Crystal  Symmetry  System  Functional  Result
orthorhombic La4Ir3Ge  Pmm2  pressure: 1.5 GPa  r2SCAN  first-shell Ge bond distance (max.) 2.592 angstrom; volume strain εV -1.659 %
triclinic ordered Sn1.5Ge1.5Cl8  P1  ε_[100] = +1.5%, uniaxial  r²SCAN+rVV10  first-shell Ge bond distance (max.) 2.494 angstrom; average lateral strain -0.341 %
orthorhombic ordered Si1.5Ge0.5C  C222  pressure: 6 GPa  r2SCAN  first-shell Ge bond distance (max.) 2.242 angstrom; volume strain εV -3.656 %
C54 titanium digermanide  -  ε_[010] = +3%, uniaxial  r2SCAN  first-shell Ge bond distance (max.) 3.001 angstrom; average lateral strain -0.245 %
orthorhombic ordered Zr0.5Ti1.5Ge  Fmm2  ε_[100] = +1.6%, uniaxial  r2SCAN  first-shell Ge bond distance (max.) 2.764 angstrom; average lateral strain -0.396 %
monoclinic Ge6Se5Te  C2/m  pressure: 2 GPa  r2SCAN  first-shell Ge bond distance (max.) 3.066 angstrom; volume strain εV -4.507 %
monoclinic Rh5Ge  C2/m  pressure: 3 GPa  r2SCAN  first-shell Ge bond distance (max.) 2.700 angstrom; volume strain εV -1.131 %
monoclinic Y6Cu6InGe2  C2/m  pressure: 5 GPa  r2SCAN  first-shell Ge bond distance (max.) 2.630 angstrom; volume strain εV -5.456 %